Computed values

B1 PbS by r2SCAN+D4 -> c33 144 GPa, c44 20.5 GPa, c66 20.5 GPa [experiment: C44 = 24.8 GPa (galena, single crystal, 298 K)]
MoB-type WB by HSEsol -> c33 666 GPa, c44 262 GPa, c66 293 GPa
CsCl-type TlBr by GGA-PBE -> c33 35.8 GPa, c44 5.4 GPa, c66 5.4 GPa [experiment: C44 = 7.56 GPa (cubic, single crystal, 293 K)]
kosmochlor (NaCrSi2O6) by PBE0 -> c33 303 GPa, c44 76.0 GPa, c66 102 GPa
cubic spinel ZnGa2O4 by GGA-PBEsol -> c33 257 GPa, c44 111 GPa, c66 111 GPa
BGO (Bi4Ge3O12) by revPBE+D3 -> c33 117 GPa, c44 40.5 GPa, c66 40.5 GPa [experiment: C44 = 43.6 GPa (single crystal, 298 K)]
ReB4 (#194) by MS2 -> c33 1060 GPa, c44 137 GPa, c66 232 GPa
hcp CrH by SCAN -> c33 212 GPa, c44 119 GPa, c66 107 GPa
LiGaO2 (#33) by PBE0 -> c33 163 GPa, c44 54.4 GPa, c66 55.5 GPa
tiemannite (HgSe) by rVV10 -> c33 50.7 GPa, c44 17.1 GPa, c66 17.1 GPa [experiment: C44 = 22.7 GPa (zinc blende, 292 K, ultrasound)]
rock-salt YbS (Fm-3m) by HSE -> c33 140 GPa, c44 36.0 GPa, c66 36.0 GPa
rock-salt PbSe (Fm-3m) by OFR2 -> c33 141 GPa, c44 17.9 GPa, c66 17.9 GPa [experiment: C44 = 15.53 GPa (cubic, single crystal, 298 K)]